Calculated properties

PbReO3 (R-3c)
functional: r²SCAN
largest atomic moment: 1.23 μB
magnetisation: 0.00 T
lead of parallel spins over the best other order: -408 meV per magnetic atom

WBe2C2 (P6_3/mmc)
functional: r²SCAN
formation energy: -0.2 eV per atom

Ba2InS3Cl (Amm2)
functional: r2SCAN+rVV10
density: 4.19 g/cm³
cohesive energy: 4.51 eV/atom

MgBr2·9H2O (C2/c)
functional: r2SCAN+D3
density: 1.96 g/cm³
energy above competing phases: -9 meV/atom

YbNiSb (F-43m)
functional: r²SCAN
density: 9.32 g/cm³
energy above competing phases: 49 meV/atom
cohesive energy: 3.84 eV/atom

Cd2CoO4 (Fddd)
functional: r2SCAN+U
formation energy: -1.1 eV per atom

NaMnP (P4/nmm)
functional: r²SCAN
largest atomic moment: 3.95 μB
magnetisation: 0.00 T
lead of parallel spins over the best other order: -442 meV per magnetic atom
experiment: ordered moment = 3.65 μB (PbFCl type, for Mn, extrapolated to 0 K)

K3CoO3Br (P6_3/m)
functional: r2SCAN+U
density: 2.96 g/cm³
energy above competing phases: 44 meV/atom

PbZrF6 (Ama2)
functional: GGA-PBE
computed band gap: 5.8 eV

CrCl (I-4m2)
functional: r²SCAN
volume: 21 Å³ per atom

Ag2HgSiSe4 (I-42m)
functional: HSE06+D3
magnetic moment: 0.0 μB per atom

CsCr5Se8 (C2/m)
functional: r²SCAN
formation energy: -0.9 eV per atom

LiBaScSe3 (C2/m)
functional: vdW-DF3-opt2
magnetic moment: 0.0 μB per atom

Rb2CdI4 (Fd-3m)
functional: r2SCAN+rVV10
formation energy: -1.2 eV per atom

CaAlBO4 (I-4)
functional: HSE
formation energy: -2.9 eV per atom

CsSb2 (C2/m)
functional: r2SCAN+rVV10
volume: 43 Å³ per atom